Calculations on Bi₂CrS₄ (P6₃/mmc) with r²SCAN+rVV10 (remark: the magnetic order is undecided) yield a largest atomic moment of 3.16 μB, a magnetisation of 0.00 T, a size of the spin polarisation at Fermi level of 0.00 % and a lead of parallel spins over the best other order of -2 meV per magnetic atom.
With r²SCAN, we obtain for Ca₂Gd₂O₅ (C2/m) (remark: the magnetic order is undecided) a largest atomic moment of 6.84 μB, a magnetisation of 0.00 T and a lead of parallel spins over the best other order of -3 meV per magnetic atom.
With r²SCAN, we obtain for Fe₄CoB₃ (I4/mcm) a largest atomic moment of 2.46 μB, a magnetisation of 1.79 T, a size of the spin polarisation at Fermi level of 43 % and a lead of parallel spins over the best other order of 41 meV per magnetic atom.
Calculations on Fe2GaVO6 (P21/m) with r²SCAN+U yield a largest atomic moment of 3.96 μB, a magnetisation of 0.21 T and a lead of parallel spins over the best other order of -150 meV per magnetic atom.
With r²SCAN, we obtain for MnRuSi₂ (P2₁) (remark: the magnetic order is undecided) a largest atomic moment of 2.78 μB, a magnetisation of 0.00 T, a size of the spin polarisation at Fermi level of 0.00 % and a lead of parallel spins over the best other order of -1 meV per magnetic atom.
Calculations on Ti₄MnC₃ (P6₃/mmc) with r²SCAN yield a largest atomic moment of 3.90 μB, a magnetisation of 0.00 T, a size of the spin polarisation at Fermi level of 0.00 % and a lead of parallel spins over the best other order of -15 meV per magnetic atom.
Calculations on FeIr (R-3m) with r²SCAN yield a largest atomic moment of 3.06 μB, a magnetisation of 0.00 T, a size of the spin polarisation at Fermi level of 0.00 % and a lead of parallel spins over the best other order of -119 meV per magnetic atom.
Calculations on Nb3Te5 (C2/m) with r²SCAN+rVV10 yield a largest atomic moment of 0.97 μB, a magnetisation of 0.00 T, a size of the spin polarisation at Fermi level of 0.00 % and a lead of parallel spins over the best other order of -29.5 meV per magnetic atom.
With r²SCAN, we obtain for WFe₅P₃ (Amm2) a largest atomic moment of 2.90 μB, a magnetisation of 1.31 T, a size of the spin polarisation at Fermi level of 46 % and a lead of parallel spins over the best other order of 25 meV per magnetic atom.
With r²SCAN+rVV10, we obtain for IrMoO₅ (C2/c) (remark: the magnetic order is undecided) a largest atomic moment of 0.09 μB, a magnetisation of 0.03 T and a size of the spin polarisation at Fermi level of 62 %.
With r²SCAN+U, we obtain for copper stannate (CuSnO₃) (P-1) a largest atomic moment of 0.71 μB, a magnetisation of 0.00 T and a lead of parallel spins over the best other order of -7 meV per magnetic atom.
Calculations on CaFeZnAs2 (P4/nmm) with r²SCAN yield a largest atomic moment of 2.79 μB, a magnetisation of 0.00 T, a size of the spin polarisation at Fermi level of 0.00 % and a lead of parallel spins over the best other order of -238 meV per magnetic atom.